RPBE run on BaTiO3 (space group P4mm), tetragonal perovskite structure, in tension along [111], other stresses relaxed (remark: in r2SCAN the structure is unstable, or nearly so, even before it's strained) finished: true tensile stress (at 1% tensile strain) = 0.80 GPa
PBEsol + non-self-consistent spin-orbit coupling on rescaled r²SCAN geometries run on HfSi2 (space group Cmcm), unsupported 0.97-nm-thick nanosheet with (010) faces, made, 6 atomic layers, both faces Si-terminated and cut 2.10 Å above the next Hf layer, 300 K, current along [001] (remark: not checked against measurements) finished: ballistic conductance per width (Fermi level shifted by -0.2 eV) = 9.88 G₀/nm, ballistic conductance per width (Fermi level shifted by -0.1 eV) = 10.2 G₀/nm, ballistic conductance per width (Fermi level shifted by +0.1 eV) = 8.65 G₀/nm, ballistic conductance per width (Fermi level shifted by +0.2 eV) = 7.43 G₀/nm
rev-vdW-DF2 run on atomic nitrogen incorporated interstitially just below the Al-terminated (110) facet of Al3Ti, 1.4 N atoms/nm², most stable site 2.15 to 5 Å deep finished: height of N above the clean surface's top atoms = -5.31 Å, distance from N to the nearest Ti = 1.98 Å, distance from N to the nearest Al = 1.99 Å, Bader charge of N = -2.31 e
HSE06 ΔSCF on r²SCAN geometries run on zinc-blende ZnS (space group F-43m), pair made of the H interstitial and a S vacancy defect, charge +1, atom: S with 4 Zn at 2.25 to 2.37 Å, 3.8 Å from the defect (remark: such values missed their lab check, which had only other elements) finished: core-level S 2p binding-energy shift (relative to the perfect crystal) = 0.58 eV
transition-state theory on RPBE with r²SCAN+rVV10's prefactor run on adsorbed Al monomer on compressively strained Ir(111) (3%, biaxial) (remark: not checked against measurements; only a scale, as the barrier is under 3 kT) finished: rate per path of hopping in the easiest direction (400 °C) = 2.9e+11 s⁻¹
r²SCAN ΔSCF on HSE06 geometries run on amorphous HfO2 on amorphous InGaZn4O7, O atom (bonded to 1 H at 0.97 Å and 2 Hf at 2.13 to 2.18 Å; bonded to the added H; 4.4 Å into the amorphous HfO2 from the interface) at an O vacancy with added H (charge +3; 5.1 Å into the amorphous HfO2 from the interface) in a stack (remark: atoms' shifts narrowly missed their lab check; one small model of the interface; includes a wider rearrangement of the stack; atoms move off their sites; the passivant doesn't stay bonded at the defect; the defect has rebonded away from its first site) finished: core-level O 1s binding-energy shift (relative to the same atom without the defect) = 2.52 eV
r²SCAN+rVV10 run on parallel bilayer of GaSe-type AlSe on GaSe with its upper layer shifted 1/6 of the cell's long diagonal from AbbA AbbA stacking, sites lettered from the bottom, anions in capitals, strained to a common lattice, AbbA BccB is at 1/3 (remark: not checked against measurements) finished: energy relative to AbbA BccB stacking = 38.83 meV per unit cell, interlayer spacing between the facing atomic planes = 3.696 Å, electrostatic potential step (vacuum above minus below) = 19.9 mV
r²SCAN ΔSCF run on α-Al2O3 (space group R-3c), Mg on Al's site next to N on O's site, charge +2, atom: N with 2 O at 1.49 to 1.50 Å, 2 Al at 2.09 to 2.20 Å and 1 Mg at 2.13 Å, part of the defect (remark: such values missed their lab check) finished: core-level N 1s binding-energy shift (relative to N on O's site at charge -1) = 8.25 eV, initial-state part of the N 1s shift (relative to N on O's site at charge -1) = 8.44 eV, final-state (screening) part of the N 1s shift (relative to N on O's site at charge -1) = -0.19 eV